First-principles data

According to PET-MAD-S 1.6 (machine-learned potential), BaCCd2Te [P3m1] has a lowest optical-branch frequency at the BZ center (negative for an imaginary mode) of 65.20 1/cm.